At the DFT-r2SCAN level, AgBaCa2 (P4/mmm, No. 123) shows a volume of 38 Å³/atom.